First-principles data

α-tin monoxide (P4/nmm), biaxially strained by +1.2% in the (001) plane by PBE+D3(BJ) => lowest ω$_{opt}$(Γ) (< 0 if imaginary) 107.2 1/cm
rock-salt InN (Fm-3m), +1.5% uniaxial strain along [001] by LDA => lowest ω$_{opt}$(Γ) (< 0 if imaginary) 214.0 1/cm
NaAgHgO2 (I4mm) by MACE-MPA-0 (machine-learned potential) => lowest ω$_{opt}$(Γ) (< 0 if imaginary) 65.38 1/cm
Mg4GeSiO8 (C2/m) by MACE-MPA-0 (machine-learned potential) => lowest ω$_{opt}$(Γ) (< 0 if imaginary) 154.5 1/cm
zinc silicon nitride (P3m1), +1.6% uniaxial deformation along [1-100] by PBEsol => lowest ω$_{opt}$(Γ) (< 0 if imaginary) 160.9 1/cm
TiNbN$_2$ (P3m1) by MACE-MPA-0 (machine-learned potential) => lowest ω$_{opt}$(Γ) (< 0 if imaginary) 136.1 1/cm
Ca$_2$Sc$_2$CAs$_2$ (P-6m2), +1.2% uniaxial deformation along [0001] by r2SCAN => lowest ω$_{opt}$(Γ) (< 0 if imaginary) 75.85 1/cm
TaSiC$_2$ (P3m1) by PET-MAD-S 1.6 (machine-learned potential) => lowest ω$_{opt}$(Γ) (< 0 if imaginary) 87.22 1/cm
TiSiC$_2$ (P3m1) by LDA => lowest ω$_{opt}$(Γ) (< 0 if imaginary) 61.09 1/cm
niobium phosphide (I4$_1$md), biaxially strained by +3% in the (110) plane by PBEsol => lowest ω$_{opt}$(Γ) (< 0 if imaginary) 174.0 1/cm
Ba$_2$CuS$_3$ (P-6) by PET-OMat-S (machine-learned potential) => lowest ω$_{opt}$(Γ) (< 0 if imaginary) -27.99 1/cm
CdMgAuSn (F-43m) by PET-MAD-S 1.6 (machine-learned potential) => lowest ω$_{opt}$(Γ) (< 0 if imaginary) 29.72 1/cm
Sc$_2$Ru$_3$Pd$_3$C$_2$ (P-4m2) by PET-OMat-S (machine-learned potential) => lowest ω$_{opt}$(Γ) (< 0 if imaginary) 64.01 1/cm
CsN3 (P4/mmm) by PET-OMAD-S (machine-learned potential) => lowest ω$_{opt}$(Γ) (< 0 if imaginary) 89.60 1/cm
D019 Ti$_3$Ga (P6$_3$/mmc), -0.75% uniaxial deformation along [11-20] by r2SCAN => lowest ω$_{opt}$(Γ) (< 0 if imaginary) 141.9 1/cm
AuNi3Sn4 (P2/m) by PW91 => lowest ω$_{opt}$(Γ) (< 0 if imaginary) 50.13 1/cm
HfNbCN (P4/mmm) by r2SCAN => lowest ω$_{opt}$(Γ) (< 0 if imaginary) 171.3 1/cm
cubic perovskite cesium lead fluoride by PET-OMat-S+D3(BJ) (machine-learned potential) => lowest ω$_{opt}$(Γ) (< 0 if imaginary) 22.73 1/cm
w-BN (P63mc), +1% uniaxial strain along [0001] by PBE+D3(BJ) => lowest ω$_{opt}$(Γ) (< 0 if imaginary) 471.9 1/cm, average electronic part of the relative permittivity 4.624; vs measured: unstrained BN (cubic, F-43m): electronic permittivity 4.5 (300 K)
Fe$_2$Co$_2$MnNi (P4/mmm) by MACE-MPA-0 (machine-learned potential) => lowest ω$_{opt}$(Γ) (< 0 if imaginary) 135.9 1/cm
HfSnSi$_2$O$_8$ (I-4m2), biaxially strained by -2.4% in the (001) plane by PBE => lowest ω$_{opt}$(Γ) (< 0 if imaginary) 119.9 1/cm
BaSb2O6 (P-31m), -1.2% biaxial strain in the (0001) plane by CHGNet 0.3.0 (machine-learned potential) => lowest ω$_{opt}$(Γ) (< 0 if imaginary) 81.00 1/cm
Ni$_3$GeSi$_2$ (Pmm2) by MACE-MPA-0 (machine-learned potential) => lowest ω$_{opt}$(Γ) (< 0 if imaginary) 68.53 1/cm
CuPt-ordered GaAlAs2 (R3m) by LDA => lowest ω$_{opt}$(Γ) (< 0 if imaginary) 63.92 1/cm